Simulation summary

rev-vdW-DF2 run on (0001)-oriented α-Al₂O₃ with a hydroxylated surface (15.3 bridging OH sites/nm²), band of the O-H stretch of OH bonded to two Al (the lower in wavenumber of 2 such; 2 modes per cell) at the reacting site before the step O-H* + HfCl4 → O-HfCl3* + HCl, simulation cell of 1.4 nm² (remark: such values missed their lab check in r2SCAN+rVV10) finished: harmonic vibrational frequency (intensity-weighted average) = 3672 cm^-1
rev-vdW-DF2 run on hydroxylated m-HfO₂(1̄11) surface (OH coverage: 2.3 nm⁻² terminal, 2.3 nm⁻² bridging), band of the bend of OH bonded to two Hf (the higher in wavenumber of 2 such; one mode per cell) at the reacting site after the step O-H* + SiMe3Cl → O-SiMe3* + HCl, simulation cell of 1.3 nm² (remark: such values missed their lab check in r2SCAN+rVV10; the product may have lower forms) finished: harmonic vibrational frequency = 975 cm^-1
r2SCAN meta-GGA run on alpha-GaN, Ca(Ga)-P(N) associate, charge +1, C1 symmetry, local vibrational mode: the 3rd highest of 3, in a phonon gap (remark: its lab check passed, but had no case like this) finished: harmonic frequency = 443 cm^-1
rev-vdW-DF2 run on (110)-oriented silicon with hydrogen surface termination outside the reaction site, band of the wag of SiH2 bonded to two Si (one mode per cell) at the reacting site before the step Si2H5* → SiH* + SiH4(g) (at two bonded surface atoms (Si-Si2H5 and Si-H)), simulation cell of 1.3 nm² finished: harmonic vibrational frequency = 673 cm^-1